Zn$_{2}$BeS$_{3}$ (Cc) was studied in r²SCAN+rVV10, where its modulus of rigidity (G) equals 44 GPa and its Young modulus equals 114 GPa.

The neutral Ti vacancy (VTi) in CsTiCl$_{3}$ (C2/m) was studied in r²SCAN+U, where its change in net magnetic moment per vacancy equals 0.00 Bohr magnetons.

Within DFT (r2SCAN), the MnCo$_{4}$Al$_{5}$(10$\bar{1}$7) surface (R$\bar{3}$m) is found to have a surface formation energy of 2.24 J m⁻².

Within DFT (r2SCAN), PaGe (P63/mmc) is found to have a magnetic moment per atom of 0.00 μB per atom.